DFT results

We ran mBEEF on NiTi (space group P-3) (+2% biaxial strain in the (0001) plane) and found that its D(E) averaged from about 0.4 eV below to about 0.4 eV above EF is 1.141 states/eV per atom.

When rhombohedral Co3PO8 (space group R-3m) (at 20 GPa) is calculated with v2-sregTM, the D(E) averaged from about 0.4 eV below to about 0.4 eV above EF is 0.595 states/eV per atom, the spin polarization near the Fermi level is -65.64 % and the highest spin moment of any atom is 0.477 μB.

When CoPd5 (space group P-62m) (spins 120° spiral) is calculated with LDA, the D(E) averaged from about 0.4 eV below to about 0.4 eV above EF is 1.569 states/eV per atom, the highest spin moment of any atom is 2.202 μB and the ΔE with respect to the parallel-spin start is 88.49 meV per Co atom.

We ran rVV10 on Ga5Sb3N7As (space group P3m1) (on the lattice of Ga5Al3N7As) and found that its D(E) averaged from about 0.4 eV below to about 0.4 eV above EF is 0.176 states/eV per atom.

We ran r²SCAN on NbMoCo10 (space group P312) (at 1.5 GPa) and found that its D(E) averaged from about 0.4 eV below to about 0.4 eV above EF is 1.029 states/eV per atom, its spin polarization near the Fermi level is -54.46 % and its highest spin moment of any atom is 1.635 μB.

When trigonal PdPtAu7 (space group P-31m) is calculated with vdW-DF-cx, the D(E) averaged from about 0.4 eV below to about 0.4 eV above EF is 0.396 states/eV per atom.

When tetragonal Np2Se5 (space group P4_2/nmc) is calculated with HSE, the D(E) averaged from about 0.4 eV below to about 0.4 eV above EF is 0.356 states/eV per atom and the spin polarization near the Fermi level is 67.49 %.

We ran GGA-PBEsol on Sc4ZrO (space group C2/c) and found that its D(E) averaged from about 0.4 eV below to about 0.4 eV above EF is 1.133 states/eV per atom.